DFT results

At the PBEsol ΔSCF on HSE06 geometries level, a Si atom (bonded to 1 H at 1.51 Å and 3 N at 1.68 to 1.78 Å; 2.3 Å from the defect's centre; 2.1 Å into the amorphous Si3N4 from the interface at the metal face (0001) of Al0.25Ga0.75N) at interstitial H (charge +1; 1.8 Å into the amorphous Si3N4 from the interface at the metal face (0001) of Al0.25Ga0.75N) in a stack of Si3N4 on the polar faces of Al0.25Ga0.75N (remark: atoms' shifts narrowly missed their lab check; one small model of the interface; includes a wider rearrangement of the stack; a bond of the stack has broken; the frozen core made Si's shifts 12% too large in test molecules) shows a Si 2p core-level shift with respect to the mean binding energy in the interior of a-Si3N4 without the defect of -0.77 eV, a ΔE_init(Si 2p) relative to the mean binding energy inside defect-free a-Si3N4 of -0.69 eV and a ΔBE(Si 2p), final-state component, w.r.t. avg. BE inside defect-free a-Si3N4 of -0.08 eV. According to HSE06 on r2SCAN geometries, a Ga atom (bonded to 4 O; 3.63 Å from the defect) at an O vacancy (charge +2; the missing O was bonded to 2 Ga; nearest metals Ga at 2.2 Å, Ga at 2.7 Å, Ga at 2.9 Å, In at 3.4 Å and In at 3.5 Å) in amorphous In-Ga-O with In:Ga = 1:2 (remark: such values missed their lab check; a learned potential made the glass) has a gallium-71 quadrupolar coupling C_Q of 21.6 MHz. At the r2SCAN+rVV10 level, the reaction O-H* + InCp → O-In* + CpH (first ligand exchange) on hydroxylated bixbyite In2O3(111) with 3.4 bridging OH/nm² (1.78 nm² slab cell) (remark: not checked against measurements; a bond of the adsorbed molecule has already changed) shows an energy of adsorption before reaction, with negative values for bound states of -1.47 eV. At the hybrid DFT (HSE06) level, Tc_Ti in tetragonal TiSrO3 (charge +1, spin 1, about C1 symmetry, nucleus: O with 1 Tc at 1.93 Å, 1 Ti at 2.04 Å and 2 Sr at 2.69 Å, 1.93 Å from the atom with the most spin) (remark: some of the distortion may be the host's own) shows a principal component of A(¹⁷O) with the smallest absolute value of 3.87 MHz, a ¹⁷O principal hyperfine coupling constant (middle by magnitude) of 6.82 MHz, a ¹⁷O HFC principal value Aii (greatest in magnitude) of -13.5 MHz and an A_iso^core(¹⁷O) of 3.20 MHz. At the DFT-PBEsol level, rutile-structured TiO2 with Sb-for-Ti substitutions and Ti vacancies (4 and 1, respectively, per 12 f.u.) (lowest arrangement found, stress-free, space group Pmm2, the ideal rutile cell's axes a ≤ b) (remark: not checked against measurements; the rutile cell can't hold a distortion that may lower it; its symmetry isn't settled) shows an a-axis lattice constant of 4.634 Å, a cell parameter along the b axis of 4.634 Å, a unit-cell dimension c of 3.022 Å, a volume per formula unit of 32.45 Å^3 and a maximum deviation from 90° of the angles between lattice vectors of 0.3 deg. At the ωB97M-V/SMD//B3LYP-D4 level, the Ge–H bond of the SiGe model cluster Ge(SiH3)3–H oxidized by aqueous H2O2 in the presence of HCl (3 more explicit waters, c(etchant) = 1 mol/L, etchant preassembled, oxidation in one step) (remark: this method missed its lab check) shows a ΔGRC relative to isolated reactants (T = 25 °C) of 29.6 kJ/mol, a transition-state Gibbs free energy relative to separated reactants, Ge-O and H-O formation, Ge-H and O-O cleavage and H transfer at 25 °C of 125.2 kJ/mol and a relative Gibbs energy of the post-reaction complex (25 °C, separated reactants as zero) of -365.8 kJ/mol. According to r2SCAN-D4/SMD//B3LYP-D4, the aqueous cleavage of the Si-O bond of Si(OSiH3)F2-OSiH3 (a cluster model of SiO2) by acid hydrolysis with H3O⁺ (6 further explicit waters, etchant at 1 mol/L, associative path) (remark: this method missed its lab check; probably too high, as the hydronium must stay beside the bond) has a ΔGRC relative to isolated reactants (T = 25 °C) of 29.6 kJ/mol, a G_rel of the 1st TS (forming Si–O bond, 25 °C, zero at separated reactants) of 56.1 kJ/mol, a G_rel of the 1st intermediate (adduct, T = 25 °C, referenced to separated reactants) of 39.0 kJ/mol, a G(TS2) − G(separated reactants) for H transfer at 25 °C of 37.9 kJ/mol, a Gibbs free energy of the second intermediate (adduct) relative to the separated reactants at 25 °C of 37.9 kJ/mol and a G(TS3, H transfer) − G(isolated reactants) at 25 °C of 47.3 kJ/mol. At the hybrid DFT (HSE06) level, Au_Ga in zinc-blende GaP (space group F-43m, no. 216) (charge -1, spin 1/2, about Cs symmetry, nucleus: Ga with 4 P at 2.35 to 2.38 Å, 5.87 Å from the atom with the most spin, mean of 2 alike) (remark: the isotropic part lacks core polarization) shows a smallest-magnitude principal value of the ⁶⁹Ga hyperfine tensor of 28.8 MHz, a middle principal value of A(⁶⁹Ga) by magnitude of 30.1 MHz and a largest-magnitude principal value of the ⁶⁹Ga hyperfine tensor of 46.4 MHz. According to r2SCAN+rVV10, the reaction OH* + H* → O* + H2(g) (elimination from an adsorbed fragment; the group's H leaves with the other site's H, and its O atom bonds to that site) at two neighbouring top atoms (Al-OH and Al-H) on otherwise H-terminated AlN(0001) (0.75 ML H coverage, 1.00 nm² surface cell) (remark: the surface rearranged as it relaxed) has a TS distance between the two H atoms that become bonded of 0.89 Å, a d(O–Al) at the TS (bond formed) of 2.33 Å, a d(O–H) at the TS (bond cleaved) of 1.46 Å, a d(Al–H) at the TS (bond cleaved) of 1.79 Å and a lower bound on the magnitude of the imaginary frequency at the transition state of 648 1/cm. At the HSE06 on r2SCAN geometries level, an O atom (bonded to 4 In at 2.09 to 2.31 Å) in a-In–Ga–Zn–O with cation ratio In:Ga:Zn = 3:1:1 (melt-quench model no. 7, without defects) (remark: such values missed their lab check; a learned potential made the glass) shows a C_Q (e²qQ/h) of ¹⁷O of -1.99 MHz. At the PBEsol on r2SCAN geometries level, Os on Ru's site in RuAl (space group Pm-3m) (rich limits set by the pure elements or spontaneous vacancies, ignoring other compounds) (remark: not checked against measurements) shows a solution energy of Os under Ru-rich conditions, relative to bulk Os of 0.56 eV and a solution energy of Os under Al-rich conditions, relative to bulk Os of -0.70 eV. At the TASK on r2SCAN geometries level, selenium-doped AlAs (F-43m) with a dopant concentration of 6.8×10²⁰ atoms/cm³ (3.12% of the arsenic replaced) (neutral dopants arranged periodically, fixed undoped r2SCAN cell, without spin-orbit interaction) (remark: the same calculation in HSE06 missed its lab check) shows a calculated doping-induced band gap change between the host-like band edges of -0.021 eV. At the rev-vdW-DF2 level, the dissociation of SiHCl3* into SiHCl2* and Cl* on the Si-terminated C54 TiSi2(111) surface precovered with 13.2 F atoms/nm² (simulation cell of 1.36 nm² in the surface plane) (remark: this method missed its lab check on clean surfaces' barriers; the surface itself rearranges; counts from the reactant's rearranged layer; the search may have missed a lower arrangement of the layer; may include a further rebuilding of the surface; the layer is metastable; further bonds break past the saddle) shows an apparent activation barrier, referenced to the gas-phase reactant of 2.28 eV and a transition-state energy relative to that on the clean surface, both referenced to the gas phase of 2.04 eV. According to B3LYP-D4/C-PCM, wet-etch cleavage of the Ge–O bond of Ge(GeH3)3–OGeH3 (Ge native-oxide cluster model) by HCl(aq) (associative mechanism, 3 additional explicit waters, preformed etchant complex at 1 mol/L) (remark: this method missed its lab check; rough, as its top isn't a saddle) has a free energy rise between the two structures that determine the ωB97M-V barrier (25 °C) of 23.4 kJ/mol. According to RPBE//r2SCAN+rVV10, the reaction HfH2* + F* + H2(g) → HfH3* + HF(g) at a top Hf atom (originally bonded to 6 F; already out on the surface, 6.3 Å from its lattice site) on F-terminated m-HfO2(-111) (18.3 F nm⁻²) (rebuilt surface, 1.31 nm² simulation cell) (remark: not checked against measurements; includes a rearrangement of the surface; the surface has many rebuilt forms, and lower ones may exist; the surface is metastable, as it has a lower form) has a reaction energy of the ligand's uptake of 1.35 eV. According to transition-state theory with Eckart tunneling on r2SCAN-D4//ωB97X-D3(BJ), the protolytic elimination of HF from RhF5I + HI to form RhF4I2 in the gas phase (remark: the same calculation in ωB97M-V missed its lab check on rates; in ωB97M-V at 300 °C it's limited by collisions, so only an upper bound; spin-contaminated; a ground state's spin is unsure; needs a change of spin, so may be far slower; a far lower saddle may exist; overstated, as the saddle lies below the reactants; a path in another spin may be far faster) has a log10 k_inf (quartet channel, T = 100 °C, k_inf in cm3 molecule-1 s-1) of -9.6, a log10 k_inf (quartet channel, T = 200 °C, k_inf in cm3 molecule-1 s-1) of -9.6, a log10 k_inf (quartet channel, T = 300 °C, k_inf in cm3 molecule-1 s-1) of -9.6 and a log10 k_inf (quartet channel, T = 400 °C, k_inf in cm3 molecule-1 s-1) of -9.6.